## HO-Si(O)(O)-Si-CCH dimer structure at ε = +1%
VASP (PBE, initial state) results
Si 2p core-level shift of the left atom: 1.27 eV
Si(2p) core-electron binding energy shift at the right atom: 0.07 eV

## rhombohedral Rh3In4Ge3 (R-3m)
DFT-r2SCAN results
average volume per atom: 18.8 Å³ per atom

## Si: silicon with 1 Li and 1 H added, and 1 Si removed, in charge state −2, structure e9540c
Our DFT code (PBEsol) results
energy relative to the initial configuration: -0.72 eV

## crystal of ZnO with lithium doping of 10^15 per cm³, thermally annealed at 750 °C following 800 °C growth at anion share 1 under hydrogen at 10^−1 bar
VASP (PBEsol) results
remark: hydrogen from H2 or its compound with the anion, whichever gives it the lower chemical potential
thermal ionisation energy of the acceptor: 0.234 eV

## MgAl6SiC4O4 (P3m1)
an optimally tuned hybrid results
calculated VBM–CBM gap: 3.35 eV

## tetragonal Ta9O21(AsO4) (I-4)
DFT-r2SCAN results
optical dielectric constant calculated with r2SCAN: 4.52

## GaP with Be impurities at 10^19.8 cm⁻³, grown at 800 °C under conditions corresponding to 0.55 on a scale from anion-poor (0) to anion-rich (1)
Our DFT code (r2SCAN) results
log₁₀(p/cm⁻³): 19.80
log10 of the solubility limit in cm⁻³: 19.84
supersaturation (μ − μ_sat): -0.0170 eV

## H2N-Si-CH2-Si(O)(O)-F dimer configuration (ε = +1.5%)
DFT-PBE results
combined strain and steric hindrance energy: 0.50 eV per dimer
ionization energy (IE): 4.52 eV

## tetragonal SmCuAs2 (P4/nmm), (1 0 2) slab
DFT-r2SCAN results
Ead (intact NH3, r2SCAN): -0.99 eV

## cubic YPd (Pm-3m)
DFT-PBE results
crystallographic density Dx: 7.46 g/cm³
decomposition energy ΔEd (compound minus competing phases): 33 meV atom⁻¹
cohesive energy (E_coh): 4.83 eV atom⁻¹
DOS at EF: 0.62 per eV per atom

## orthorhombic ZrIrGe (Pnma)
DFT-r2SCAN results
net magnetic moment μ: 0.00 Bohr magnetons per atom

## rhombohedral BaRuO5 (R32)
r2SCAN+rVV10 results
average volume per atom: 14.2 Å³ per atom

## rhombohedral Zr3Cu2As2Te2 (R-3m)
DFT-PBEsol results
net magnetic moment μ: 0.00 Bohr magnetons per atom

## monoclinic CaCeBi2O6 (Pm)
DFT-r2SCAN results
calculated minimum vertical gap between the valence and conduction bands: 2.16 eV

## solid solution of 40 mol% AlSb in GaSb, Zn-doped at a level of 10^18.9 cm⁻³, grown under hydrogen (10^−3 bar, 520 °C, anion share 0.5) and thermally annealed at 350 °C
VASP (PBEsol) results
remark: in holes, at the solubility limit
log₁₀(doping limit/cm⁻³): 20.44

## monoclinic Na5(N3)Cl4 (C2/m)
DFT-r2SCAN results
calculated minimum vertical gap between the valence and conduction bands: 4.94 eV

## tetragonal Ca2HfZrSb2 (P-4m2), (0 0 1) slab
r2SCAN+rVV10 results
γ_surf: 0.57 J/m^2

## orthorhombic LiMg2AlO4 (Cmmm)
DD-r2SCANH results
DD-r2SCANH minimum direct gap minus fundamental gap: 0.00 eV

## MgTe with Li impurities at 10^17.65 cm⁻³, grown at 425 °C under conditions corresponding to 1 on a scale from anion-poor (0) to anion-rich (1)
Our DFT code (r2SCAN) results
remark: in holes, at the solubility limit
log₁₀(doping limit/cm⁻³): 15.25

## orthorhombic LaRhZn (Pnma), (1 0 1) slab
PET-MAD, on a structure that it relaxed and DFT didn't results
carbon adatom adsorption energy Ead predicted by an ML potential on its own relaxed structure: 2.06 eV

## tetragonal BaAg2Sn2 (I4/mmm), (1 0 1) slab
DFT-PBE results
work function Φ: 2.81 eV

## GaN: GaN with 1 Mg and 1 Zn added, and 2 Ga and 1 N removed, structure 3d5b92
Our DFT code (PBEsol) results
energy relative to the initial configuration: -0.94 eV

## Ir/Si(110)
Our DFT code (r2SCAN) results
n-type Schottky barrier height: 0.598 eV
measured: Ir on Si: Schottky barrier for electrons = 0.77 eV (300 K, n-type; average where reported values spread)

## monoclinic Cs2W2O7 (C2/c)
DD-r2SCANH with spin-orbit coupling results
calculated VBM–CBM gap: 8.30 eV